Calculated properties

ordered Cd0.4Zn0.6S0.6Te0.4 (No. 160), V_Zn[0] center (site 2 of 3), 30-atom simulation cell, with respect to the elemental phases
functional: SevenNet-l3i5 (machine-learned potential)
formation energy: 2.53 eV

hexagonal tungsten disilicide (No. 180), V_Si[0] center, 27-atom cell, W-rich growth conditions
functional: GGA-PBE
formation energy: 0.63 eV

TiTa3Nb2C3 (No. 8), V_C[0] center (next to 1 Nb and 5 Ta), 27-atom simulation cell, with respect to the elemental phases
functional: PET-MAD-S 1.6 (machine-learned potential)
formation energy: 2.71 eV

RbAuIBr2 (P-1), neutral Br vacancy (4-fold site), 30-atom cell, from the pure elements
functional: PET-MAD-S 1.6 (machine-learned potential)
remark: doubtful
formation energy: 1.13 eV

ordered WS0.5Se0.5Te (No. 156), V_Se[0] center, 24-atom simulation cell, with respect to the elemental phases
functional: r²SCAN+rVV10
formation energy: 3.46 eV

TiMoAl10 (No. 149), Ti_Al[0] center (site 4 of 5), 36-atom simulation cell, with respect to the elemental phases
functional: GGA-PBE
formation energy: -0.75 eV

Al6P5N (No. 157), V_Al[0] center (site 3 of 3), 36-atom simulation cell, with respect to the elemental phases
functional: r²SCAN
formation energy: 5.05 eV

ordered Ga0.5Al0.5N (No. 123), V_Ga[0] center, biaxially strained by +0.8% in the (001) plane, supercell of 32 atoms, pure-element chemical potentials
functional: GGA-PBEsol
formation energy: 4.58 eV

LuTiSi (P4/nmm), neutral Si-on-Ti antisite, 24-atom cell, from the pure elements
functional: r²SCAN+D3(BJ)
remark: doubtful: it includes the strain energy of another functional's geometry
formation energy: 0.17 eV

TiTaNbC3 (I4mm), neutral C vacancy (next to 1 Nb, 4 Ta and 1 Ti), 30-atom cell, from the pure elements
functional: PET-OMat-S (machine-learned potential)
formation energy: 0.47 eV

Re3As2S3 (P-62m, hexagonal), neutral S-on-Re antisite defect, 24-atom cell, from the pure elements
functional: GGA-PBE
remark: doubtful: it includes the strain energy of another functional's geometry
formation energy: 0.90 eV

ordered Ga0.4Al0.6As0.2Sb0.8 (No. 8), V_Ga[0] center (next to 4 Sb), 30-atom simulation cell, with respect to the elemental phases
functional: SevenNet-l3i5 (machine-learned potential)
formation energy: 1.18 eV

Zr2CN (P4/mmm), neutral C-on-N antisite, 32-atom cell, from the pure elements
functional: GGA-PBE
remark: doubtful: it includes the strain energy of another functional's geometry
formation energy: 1.72 eV

In5AlN6 (No. 156), V_In[0] center (site 1 of 5), 36-atom simulation cell, with respect to the elemental phases
functional: PW91
remark: doubtful: it includes the strain energy of another functional's geometry
formation energy: 5.92 eV

ordered Sn0.2Ge0.8Se0.2Te0.8 (No. 8), V_Ge[0] center (site 4 of 4), 30-atom simulation cell, with respect to the elemental phases
functional: rVV10
formation energy: 0.93 eV

CaF2 (calcium fluoride) (No. 225), V_F[0] center, 48-atom cell, F-rich growth conditions
functional: GGA-PBEsol
formation energy: 6.62 eV

CdO (F-43m), neutral O vacancy, 32-atom cell, O-rich
functional: revPBE
remark: doubtful: it includes the strain energy of another functional's geometry
formation energy: 1.82 eV

D022 VNi3, H_i[0] center, 36-atom cell, Ni-rich growth conditions
functional: r²SCAN
formation energy: 0.16 eV

ordered TiSi0.5Ge0.5 (No. 47), V_Si[0] center, 32-atom simulation cell, with respect to the elemental phases
functional: GGA-PBE
formation energy: 1.83 eV

rock-salt CsBr (Fm-3m), neutral O interstitial, 32-atom cell, Br-rich
functional: GGA-PBEsol
formation energy: 0.94 eV

ZrTa2C3 (Pmmn), neutral Ta vacancy (site 1 of 2), 24-atom cell, from the pure elements
functional: r²SCAN
remark: doubtful: it includes the strain energy of another functional's geometry
formation energy: 5.68 eV

θ-TaN (P-6m2), neutral N vacancy, 36-atom cell, N-rich
functional: GGA-PBE
formation energy: 4.74 eV

M'-yttrium tantalate, O_i[0] center, 24-atom simulation cell, with respect to the elemental phases
functional: GGA-PBEsol
remark: doubtful: it includes the strain energy of another functional's geometry
formation energy: 0.93 eV

Mn5Si3-type pentatitanium trisilicide, V_Si[0] center, 32-atom cell, Si-rich growth conditions
functional: GGA-PBEsol
formation energy: 4.17 eV

Mg2Si (magnesium silicide) (No. 225), V_Si[0] center, 24-atom cell, Mg-rich growth conditions
functional: GGA-PBEsol
formation energy: 1.49 eV

Ta2NbN3 (No. 26), V_Nb[0] center, 24-atom simulation cell, with respect to the elemental phases
functional: GGA-PBE
formation energy: 4.19 eV

STAS (Sr3Al3Si2TaO14), V_O[0] center (next to 1 Al and 1 Ta), 46-atom simulation cell, with respect to the elemental phases
functional: GGA-PBEsol
formation energy: 6.17 eV

TiNbSi4 (Amm2), neutral Nb-on-Ti antisite, 30-atom cell, from the pure elements
functional: r²SCAN
formation energy: 0.56 eV

Bi13O20 (No. 197), V_O[0] center (3-fold site), 33-atom cell, Bi-rich growth conditions
functional: r²SCAN
formation energy: 0.63 eV

HfSn3S8 (No. 8), Sn_i[0] center, 24-atom simulation cell, with respect to the elemental phases
functional: r²SCAN+D3(BJ)
remark: doubtful
formation energy: 0.41 eV

Sb2SSeI2 (Pmn21), neutral I vacancy (site 1 of 2), 24-atom cell, from the pure elements
functional: PBE+D3(BJ)
formation energy: 2.26 eV

LaBi2FeO6 (No. 146), V_Bi[0] center (3-fold site), 30-atom simulation cell, with respect to the elemental phases
functional: r²SCAN
remark: doubtful: it includes the strain energy of another functional's geometry
formation energy: 4.45 eV